Relaxed structures from a DFT study of these cases:
- bulk wurtzite Al0.67Sc0.33N; ordered alloy with zigzag chains of the rarer cation, stress-free
- bulk bcc Mo; stress-free
- a shorted capacitor of wurtzite Al0.67Sc0.33N (0001) between Mo(110) electrodes; 8 cation planes thick, ordered alloy with zigzag chains of the rarer cation, bcc Mo strained to fit the film, single domain

They can include metastable forms, forms that only their symmetry keeps from distorting, and reference structures, such as a clean host or a free molecule. Many lattices were held, and may come from another functional. Learned potentials proposed many of the starting structures, and made any amorphous part.

A periodic stack of film and electrode (48 Al, 60 Mo, 72 N, 3 O and 24 Sc atoms), relaxed in r2SCAN+rVV10 with its third lattice vector free:
207
Lattice="5.6364 0 0 -2.8182 14.7152 0 1.4388 -5.2588 31.7357" pbc="T T T"
Al -0.036 6.526 0.006
N 2.896 1.794 1.799
N 0.039 3.087 1.826
N 3.024 11.631 1.802
N 0.178 12.846 1.785
N 0.087 6.621 1.875
N 2.897 7.95 1.85
N -0.109 9.759 2.044
N 5.479 0.004 2.051
N 2.623 4.854 2.074
Sc 1.96 -0.058 2.256
Sc 2.001 9.797 2.28
Sc 4.71 4.877 2.377
Al -0.946 8.085 2.436
Al 1.923 13.011 2.44
Al 4.651 1.659 2.471
Al 1.82 3.182 2.464
Al 1.85 6.542 2.487
Al -0.872 11.451 2.455
N 4.583 1.757 4.333
N 1.755 3.062 4.332
N -1.022 7.987 4.318
N -0.989 11.558 4.321
N 1.822 12.893 4.31
N 2.046 -0.049 4.448
N 1.788 6.648 4.358
N -0.813 4.867 4.531
N 2.063 9.782 4.464
Sc 5.598 -0.027 4.795
Sc 2.73 4.853 4.847
Sc -0.025 9.763 4.799
Al 2.811 1.624 4.929
Al -0.013 3.187 4.948
Al 0.003 6.549 4.937
Al 2.841 8.102 4.92
Al 2.863 11.45 4.918
Al 0.041 13.007 4.919
N 2.892 1.73 6.809
N 0.074 3.087 6.82
N 0.079 6.649 6.814
N 2.904 8.002 6.803
N 2.921 11.557 6.797
N 0.102 12.906 6.799
N 5.504 -0.033 6.96
N 2.661 4.864 7.003
N -0.127 9.773 6.97
Sc 1.937 -0.048 7.346
Sc 4.751 4.872 7.327
Sc 1.951 9.782 7.33
Al 4.68 1.629 7.403
Al 1.856 3.18 7.414
Al 1.862 6.556 7.403
Al -0.951 8.104 7.401
Al -0.934 11.451 7.392
Al 1.884 13.008 7.395
N 4.608 1.73 9.283
N 1.786 3.084 9.29
N 1.786 6.656 9.283
N -1.031 8.001 9.278
N -1.014 11.552 9.273
N 1.807 12.91 9.275
N 2.017 -0.042 9.511
N 4.831 4.869 9.494
N 2.025 9.781 9.495
Sc 2.736 4.873 9.807
Sc -0.068 9.771 9.822
Sc 5.563 -0.035 9.854
Al 2.833 1.649 9.894
Al 0.006 3.179 9.888
Al 0.007 6.561 9.885
Al 2.832 8.091 9.893
Al 2.846 11.466 9.887
Al 0.03 12.985 9.888
N 2.941 -1.838 11.76
N 2.919 1.762 11.768
N 0.087 3.081 11.764
N 0.084 6.665 11.759
N 2.911 7.978 11.771
N 2.933 11.57 11.761
N 5.494 -0.03 12.032
N 2.66 4.873 11.982
N -0.146 9.766 11.984
Sc 1.988 -0.043 12.257
Sc 4.766 4.877 12.252
Sc 1.965 9.777 12.261
Al 4.697 -1.741 12.409
Al 4.678 1.669 12.412
Al 1.856 3.182 12.374
Al 1.847 6.559 12.381
Al -0.959 8.085 12.404
Al -0.936 11.462 12.387
N 4.63 -1.856 14.293
N 4.599 1.789 14.3
N 1.775 3.094 14.253
N 1.753 6.639 14.264
N -1.043 7.978 14.293
N -1.003 11.576 14.259
N 2.09 -0.028 14.375
N 4.825 4.885 14.395
N 2.06 9.757 14.384
Sc 5.625 -0.032 14.649
Sc 2.754 4.87 14.694
Sc -0.027 9.782 14.724
Al 2.845 -1.699 14.889
Al 2.806 1.653 14.882
Al 0.007 3.244 14.873
Al -0.017 6.531 14.906
Al 2.799 8.079 14.873
Al 2.869 11.405 14.876
N 5.551 -0.016 16.729
N 2.934 -1.777 16.79
N 2.862 1.787 16.782
N 0.069 3.172 16.76
O 2.602 4.862 16.815
N 0.012 6.611 16.823
N 2.827 7.929 16.753
N -0.096 9.78 16.827
N 2.952 11.48 16.76
Al 4.709 1.616 17.143
Al 4.783 -1.686 17.18
Al -1.003 8.17 17.289
Sc 1.911 -0.027 17.426
Sc 1.92 9.74 17.4
Al -0.879 11.423 17.413
Al 1.816 3.227 17.518
Sc 4.696 4.861 17.494
Al 1.792 6.502 17.493
O 5.126 -1.68 18.949
O 4.715 1.582 18.936
N 4.25 8.591 19.098
Mo 3.107 2.33 20.132
Mo 1.367 4.871 20.113
Mo 1.211 -2.41 20.19
Mo 0.472 2.475 20.188
Mo 2.234 7.283 20.19
Mo 3.871 -2.553 20.303
Mo 5.038 -0.033 20.29
Mo 4.102 4.832 20.349
Mo -0.499 7.198 20.259
Mo 0.302 9.758 20.269
Mo 3.108 9.761 20.302
Mo 2.134 -0.032 20.458
Mo 2.21 3.617 22.428
Mo 5.041 3.629 22.425
Mo 0.384 6.077 22.445
Mo 3.15 6.091 22.419
Mo 1.244 8.544 22.442
Mo 5.013 -3.712 22.47
Mo 3.145 -1.291 22.491
Mo 5.928 -1.292 22.512
Mo 1.259 1.183 22.478
Mo 4.114 1.205 22.45
Mo 4.068 8.521 22.463
Mo -0.666 10.973 22.478
Mo 1.267 4.867 24.644
Mo 1.28 -2.496 24.721
Mo 4.079 -2.515 24.701
Mo 2.231 -0.044 24.723
Mo 5.054 -0.039 24.702
Mo 0.329 2.413 24.666
Mo 3.144 2.404 24.66
Mo 4.072 4.853 24.661
Mo -0.646 7.31 24.666
Mo 2.198 7.309 24.687
Mo 0.321 9.764 24.676
Mo 3.124 9.763 24.709
Mo 4.984 3.639 26.825
Mo 0.242 6.098 26.841
Mo 5.034 -3.729 26.939
Mo 1.333 1.195 26.93
Mo 4.16 1.185 26.903
Mo 2.172 3.631 26.867
Mo 3.08 6.076 26.935
Mo 1.208 8.502 26.908
Mo 4.05 8.534 26.899
Mo 2.242 -3.736 26.959
Mo 6.033 -1.29 26.959
Mo 3.215 -1.243 26.967
Mo 3.282 2.341 29.027
Mo 0.897 5.06 28.955
Mo 3.06 9.856 29.015
Mo 1.494 -2.597 29.13
Mo 5.308 -0.078 29.069
Mo 2.16 7.301 29.086
Mo 4.135 -2.465 29.165
Mo 2.227 0.022 29.17
Mo 0.343 2.587 29.168
Mo 3.724 4.649 29.245
Mo -0.859 7.291 29.219
Mo 0.308 9.576 29.151
N 5.862 -3.417 30.844
N 0.529 6.36 30.808
N 2.992 -2.259 30.999
N 3.148 1.373 31.022
N 3.333 7.654 30.982
N 0.425 2.72 31.226
N 0.536 -0.347 31.328
N 3.567 4.553 31.461
N 0.61 9.404 31.486
Sc 7.001 -5.205 31.599
Sc 4.075 -0.43 31.625
Sc 1.461 4.49 31.58
Al 4.151 -3.627 31.676
Al 1.274 -2.024 31.721
Al 4.271 2.811 31.699
Al 4.37 6.216 31.694
Al 1.515 7.781 31.667

A periodic stack of film and electrode (48 Al, 60 Mo, 72 N, 3 O and 24 Sc atoms), relaxed in r2SCAN+rVV10 with its third lattice vector free:
207
Lattice="5.6364 0 0 -2.8182 14.7152 0 -3.2291 0.2729 31.691" pbc="T T T"
Al 2.82 1.697 0.115
Al 0.094 13.108 0.116
O 2.149 0.011 0.295
N -0.019 6.749 1.736
N 2.821 8.005 1.755
N 2.89 11.644 1.774
N 0.017 3.157 1.851
N 2.883 1.878 1.968
N 2.546 4.951 1.957
N -0.299 9.813 2.009
N 0.115 12.874 1.954
N -0.18 0.04 2.068
Sc 1.83 9.862 2.2
Sc -0.998 4.933 2.287
Al 1.751 6.614 2.404
Al -1.071 8.147 2.426
Sc -0.889 14.729 2.399
Al 4.655 1.712 2.51
Al 1.787 3.284 2.475
Al -1.019 11.498 2.475
Al 1.879 13.054 2.49
N 1.682 6.723 4.28
N -1.131 8.029 4.295
N -1.084 11.6 4.349
N 4.573 1.813 4.381
N 1.729 3.188 4.354
N 1.769 12.956 4.366
N -0.883 4.932 4.463
N 1.945 9.839 4.452
N -0.829 14.743 4.594
Sc -0.128 9.807 4.812
Al 2.782 1.731 4.944
Al -0.053 3.279 4.943
Sc 2.68 4.965 4.854
Al -0.085 6.601 4.912
Al 2.729 8.167 4.894
Al 2.772 11.488 4.938
Al -0.024 13.042 4.94
Sc -2.924 14.743 4.866
N 2.846 1.833 6.826
N 0.021 3.177 6.825
N 0.005 6.703 6.793
N 2.82 8.052 6.782
N -2.792 11.594 6.82
N 0.037 12.937 6.82
N 2.603 4.947 7.007
N -0.213 9.816 6.991
N -3.02 14.745 7.029
Sc 1.868 9.829 7.332
Sc -0.916 14.741 7.293
Al -1.013 1.721 7.416
Al 1.799 3.264 7.424
Sc -0.953 4.935 7.358
Al 1.781 6.618 7.41
Al -1.037 8.147 7.397
Al -1.011 11.501 7.408
Al 1.812 13.05 7.411
N -1.091 1.816 9.297
N 1.723 3.16 9.308
N 1.703 6.715 9.288
N -1.115 8.043 9.28
N -1.087 11.608 9.294
N 1.733 12.956 9.29
N -0.877 4.93 9.512
N 1.949 9.832 9.498
N -0.847 14.743 9.468
Sc 2.669 4.939 9.835
Sc -0.144 9.822 9.805
Sc -2.936 14.744 9.776
Al 2.768 1.706 9.894
Al -0.057 3.249 9.911
Al -0.069 6.613 9.902
Al 2.751 8.146 9.895
Al -2.869 11.518 9.889
Al -0.046 13.063 9.883
N 2.842 1.804 11.779
N 0.019 3.148 11.79
N 0.011 6.712 11.776
N 2.829 8.042 11.773
N -2.792 11.625 11.768
N 0.029 12.968 11.766
N 2.594 4.935 12.007
N -0.219 9.824 11.974
N -3.016 14.747 11.951
Sc -0.941 4.928 12.3
Sc 1.884 9.839 12.261
Sc -0.94 14.742 12.302
Al -1.015 1.697 12.383
Al 1.796 3.238 12.391
Al 1.777 6.621 12.4
Al -1.036 8.141 12.383
Al -1.012 11.524 12.356
Al 1.809 13.074 12.365
N -1.077 11.625 14.226
N -3.898 12.978 14.247
N -1.088 1.792 14.268
N 1.722 3.132 14.267
N 1.68 6.733 14.281
N -1.125 8.032 14.261
N 1.972 9.844 14.424
N -0.865 4.92 14.466
N -0.856 14.747 14.496
Sc 2.664 4.938 14.74
Sc -0.128 9.824 14.705
Al -2.852 11.524 14.822
Sc -2.944 14.741 14.819
Al 2.779 1.717 14.888
Al -0.054 3.241 14.873
Al -0.093 6.608 14.901
Al -2.892 8.159 14.868
Al -0.041 13.051 14.854
N 0.026 3.129 16.75
N -2.742 11.625 16.693
N 0.057 12.924 16.725
N 2.881 1.844 16.782
N -0.056 6.719 16.806
N -2.831 8.052 16.767
N -0.191 9.812 16.829
N 2.522 4.946 16.854
N -3.015 14.731 17.015
Sc 1.884 9.873 17.239
Sc -1.017 4.896 17.317
Al 1.74 6.598 17.349
Al -0.963 11.454 17.332
Sc -0.89 14.724 17.286
Al -0.98 1.7 17.411
Al 1.799 3.278 17.361
Al -1.053 8.223 17.383
Al -3.8 13.033 17.356
Mo -3.143 14.693 19.643
Mo 1.687 4.925 19.811
Mo -2.213 2.446 19.915
Mo 0.62 2.545 19.892
Mo -0.217 7.264 19.915
Mo -3.047 7.429 19.937
Mo 0.557 9.85 19.892
Mo -2.164 9.851 19.99
Mo -4.11 12.254 19.968
Mo -1.289 12.319 19.983
Mo -0.326 14.707 20.043
Mo -1.189 4.891 20.105
Mo -1.223 1.253 22.048
Mo 1.523 1.231 22.055
Mo -0.259 3.699 22.118
Mo 2.516 3.689 22.101
Mo -2.178 6.158 22.135
Mo 0.689 6.151 22.131
Mo -1.201 8.602 22.12
Mo 1.579 8.59 22.102
Mo -3.142 11.023 22.127
Mo -0.305 11.033 22.118
Mo -2.225 13.499 22.09
Mo 0.647 13.511 22.092
Mo -2.19 2.489 24.303
Mo 0.649 2.497 24.312
Mo -2.175 9.811 24.349
Mo -4.077 12.25 24.311
Mo -1.263 12.26 24.314
Mo -3.153 14.732 24.282
Mo -0.313 14.727 24.266
Mo -1.24 4.922 24.383
Mo 1.596 4.928 24.382
Mo -3.068 7.389 24.355
Mo -0.28 7.362 24.38
Mo 0.641 9.808 24.371
Mo 1.535 1.262 26.415
Mo -2.247 13.471 26.432
Mo -1.224 1.272 26.489
Mo -0.294 11.048 26.53
Mo -5.038 13.463 26.506
Mo -0.299 3.724 26.593
Mo -2.159 6.185 26.598
Mo 0.701 6.203 26.584
Mo -4.017 8.585 26.579
Mo -3.165 3.665 26.732
Mo -1.198 8.624 26.702
Mo -3.101 11.049 26.657
Mo -0.422 14.774 28.41
Mo -1.245 4.959 28.566
Mo -3.184 14.698 28.553
Mo -4.217 12.136 28.744
N -3.042 3.776 28.818
Mo 0.903 9.593 28.794
Mo -1.464 12.571 28.804
Mo 0.818 2.412 28.9
Mo -1.872 10.027 28.855
Mo -0.396 7.363 29.028
Mo -3.039 7.483 29.032
Mo -1.723 2.316 29.136
Mo 1.406 5.327 29.099
O -0.219 11.153 29.733
N -1.892 0.479 29.806
N -4.532 8.312 30.715
N -1.672 7.078 30.813
N 1.268 2.078 31.016
N -1.474 13.286 30.968
N -1.557 3.27 31.088
O -4.246 12.114 31.212
N 1.459 5.162 31.307
Sc 2.405 0.334 31.503
Sc -0.65 5.169 31.476
N -1.499 10.106 31.544
Sc -3.489 10.157 31.533
Al -0.489 11.785 31.549
Al -3.427 6.865 31.582
Al -0.635 8.469 31.605
Al -3.336 3.495 31.663
